MgBi2O4 (C2/m) by PBEsol+D3(BJ) => m_h* (harmonic average over directions) 0.952 m0
BaSrMnO4 (I4mm) by PBEsol => m_h* (harmonic average over directions) 1.874 m0, G_H 65.57 GPa, E_VRH 166.6 GPa, highest spin moment of any atom 2.383 Bohr magnetons, Hill-averaged Poisson ratio 0.270, polycrystalline longitudinal sound velocity 5.839 km s⁻¹
rock-salt strontium oxide (Fm-3m), under biaxial strain of +1% in the (110) plane by optB86b-vdW => m_h* (harmonic average over directions) 0.840 m0
RbCrS2O8 (P-3) by HSE06 (remark: doubtful) => m_h* (harmonic average over directions) 6.038 m0
Y2MnS4 (Fd-3m), +3% [001] uniaxial strain by mBEEF => m_h* (harmonic average over directions) 0.601 m0, highest spin moment of any atom 4.492 Bohr magnetons, energy relative to the unstrained structure 4.672 meV per atom, σ_uniaxial (tensile > 0) 2.028 GPa
ordered CsCaAs0.25P0.25Sb0.5 (Aem2), under 4.5 GPa by r²SCAN => m_h* (harmonic average over directions) 1.556 m0
Pb4ZnS3Se2 (I4mm) by r²SCAN => m_h* (harmonic average over directions) 0.696 m0
BaK2GeSSe3 (P1) by LDA => m_h* (harmonic average over directions) 1.406 m0
ordered Mg0.5Cd0.5PbO2 (Pmm2) by r2SCAN+D3(BJ) => m_h* (harmonic average over directions) 0.839 m0, median energy of optical transitions 5.459 eV
ordered Mg0.4Cd0.2Zn0.4Se (I-4m2), +3.6% [100] uniaxial strain by PBEsol => m_h* (harmonic average over directions) 0.354 m0, energy relative to the unstrained structure 5.150 meV per atom, σ_uniaxial (tensile > 0) 1.870 GPa
RbAlSe2O8 (P-3m1), under 12 GPa by optB88-vdW (remark: doubtful) => m_h* (harmonic average over directions) 2.457 m0
AgTlBr2Cl2 (Cm) by r2SCAN+D3(BJ) => m_h* (harmonic average over directions) 1.354 m0
ordered GaTeCl0.5Br0.5 (Cm) by r2SCAN+rVV10+SOC => m_h* (harmonic average over directions) 0.443 m0
ScAlBr6 (Fm-3m), on the lattice of ScGaBr6 by PBEsol+SOC => m_h* (harmonic average over directions) 1.024 m0
PbPtO4 (I41md) by TM (remark: doubtful) => m_h* (harmonic average over directions) 2.393 m0
Si3C4 (C2/m), cell parameters taken from Ge3C4 by PBEsol => m_h* (harmonic average over directions) 0.418 m0